{"compound": "EuIr4In2Ge4", "space_group": "I-42m", "method": "r2SCAN", "DOS-weighted average phonon frequency ωav [cm⁻¹]": 148, "Debye temperature from the first moment of the phonon density of states [K]": 284, "maximum phonon gap [cm⁻¹]": 76, "vibrational zero-point energy [meV/atom]": 27.6, "constant-volume specific heat (Cv, 298 K) [kJ/(kg K)]": 0.181}
{"compound": "Ga1 Pd2 Sb1 Zr2", "space_group": "I-42d, tetragonal", "system": "T = 300 K", "method": "r2SCAN", "median mean free path Λ of thermal energy carriers [nm]": 68, "median speed of heat-carrying phonons [km s⁻¹]": 2.6, "median relaxation time of heat-carrying phonons [ps]": 19}
{"compound": "Mg1 O4 Zn3", "space_group": "Pmn21, orthorhombic", "method": "r2SCAN", "average linear thermal expansivity at T = 300 K [ppm/K]": 4.4, "average linear CTE (300–1000 K) [ppm/K]": 6.0, "full-QHA average linear expansion coefficient α at 300 K [ppm/K]": 4.4, "Grüneisen parameter γ at 300 K": 0.66, "rate of pressure rise with temperature at constant volume at 300 K [MPa/K]": 1.8, "relative volume increase due to zero-point motion [% of volume]": 0.76}
{"compound": "B1 Br1 Mg2 N2", "space_group": "C2/c, monoclinic", "system": "T = 600 K", "method": "r2SCAN", "κ_lat [W m-1 K-1]": 2.3, "lattice thermal conductivity κl in the absence of isotopic disorder [W m-1 K-1]": 2.3, "lattice thermal conductivity at a grain size of 100 nm [W m-1 K-1]": 2.0, "lattice heat diffusivity [mm²/s]": 0.97, "volumetric heat capacity at constant volume [MJ/(m³ K)]": 2.37, "heat-capacity-weighted relative anharmonic linewidth (% of phonon frequency)": 4.7}